{"formula": "CuYTe₂", "sg": "P3m1", "xc": "r2SCAN", "formation energy [eV/atom]": -1.06}
{"formula": "In7V8WO28", "sg": "C2", "xc": "r²SCAN+U", "formation energy [eV/atom]": -2.18}
{"formula": "Mo₇HfCr₈F₄₈", "sg": "R3̄", "xc": "r²SCAN+U", "formation energy [eV/atom]": -2.99}
{"formula": "Ruddlesden-Popper Zn₂K₃F₇", "xc": "r2SCAN", "formation energy [eV/atom]": -2.86}
{"formula": "GaPdNi", "sg": "Pnma", "xc": "r²SCAN+rVV10", "formation energy [eV/atom]": -0.46}
{"formula": "ZrPd6Zn", "sg": "P4/mmm", "xc": "r2SCAN", "formation energy [eV/atom]": -0.62}
{"formula": "YB₂C₂", "sg": "P4/mbm", "xc": "PBEsol", "formation energy [eV/atom]": -0.49}
{"formula": "chalcopyrite CdSiAs₂", "xc": "rev-vdW-DF2", "formation energy [eV/atom]": -0.11, "experimental value": "formation enthalpy -74.5 kJ/mol"}
{"formula": "In₉Ir₂Ba", "sg": "P6/mmm", "xc": "r²SCAN+rVV10", "formation energy [eV/atom]": -0.39}
{"formula": "Ga₈ZnNi₆", "sg": "R3̄", "xc": "r2SCAN", "formation energy [eV/atom]": -0.41}
{"formula": "Al₃ZnCa", "sg": "I4mm", "xc": "r2SCAN", "formation energy [eV/atom]": -0.31}
{"formula": "Be₈OsMg₇Si₁₆P₃₂", "sg": "P1", "xc": "r2SCAN", "formation energy [eV/atom]": -0.39}
{"formula": "Bi₂Y₂O", "sg": "C2/m", "xc": "r²SCAN+rVV10", "formation energy [eV/atom]": -1.86}
{"formula": "AuSr₂P", "sg": "P2₁/m", "xc": "r²SCAN+rVV10", "formation energy [eV/atom]": -1.06}
{"formula": "Ta₄TiB₆", "sg": "Cmmm", "xc": "r2SCAN", "formation energy [eV/atom]": -0.94}
{"formula": "Ni₄NbAs₂", "sg": "P4₂/mnm", "xc": "r2SCAN", "formation energy [eV/atom]": -0.34}
{"formula": "perovskite RuPbO₃", "sg": "Pnma", "xc": "r2SCAN", "formation energy [eV/atom]": -1.13}
{"formula": "Zr₂₆LuO₅₄", "sg": "Fm3̄m", "xc": "r2SCAN", "formation energy [eV/atom]": -3.67}
{"formula": "IrSrP", "sg": "P2₁3", "xc": "r2SCAN", "formation energy [eV/atom]": -1.13}
{"formula": "Zr₄N", "sg": "Pm3̄m", "case": "nonmagnetic calculation", "xc": "r2SCAN", "formation energy [eV/atom]": -0.79}
{"formula": "Ag₆SrGe₂", "sg": "P4/mmm", "xc": "r2SCAN", "formation energy [eV/atom]": -0.17}
{"formula": "Ga₈PbSi₇O₂₈", "sg": "P1", "xc": "r2SCAN", "formation energy [eV/atom]": -2.38}
{"formula": "Pr7ZrNi8Bi8", "sg": "F-43m", "xc": "HSE06", "formation energy [eV/atom]": -0.78}
{"formula": "Zn3Te2Se", "sg": "Cc", "xc": "r²SCAN+rVV10", "formation energy [eV/atom]": -0.62}
{"formula": "Sn₇TiCd₈Cu₁₆Te₃₂", "sg": "I4̄2m", "xc": "r²SCAN+rVV10", "formation energy [eV/atom]": -0.26}
{"formula": "Cd₂Mg₂Te₃Se", "sg": "C2", "xc": "r²SCAN+rVV10", "formation energy [eV/atom]": -0.84}
{"formula": "ZrAgRbS₃", "sg": "Cmc2₁", "xc": "r2SCAN", "formation energy [eV/atom]": -1.35}
{"formula": "BiLa₁₂Sb₃O₂₈", "sg": "C2/m", "xc": "r²SCANh", "formation energy [eV/atom]": -3.12}
{"formula": "FeMg₂BiO₆", "sg": "R3", "xc": "r²SCAN+rVV10", "formation energy [eV/atom]": -1.98}
{"formula": "PtS", "sg": "P4₂/mmc", "xc": "r2SCAN", "formation energy [eV/atom]": -0.55, "experimental value": "formation enthalpy -81.6 kJ/mol (cooperite)"}
{"formula": "CsCl-type InLa", "xc": "PBEsol", "formation energy [eV/atom]": -0.53}
{"formula": "GaAl3Sb4", "sg": "P-43m", "xc": "r2SCAN", "formation energy [eV/atom]": -0.26}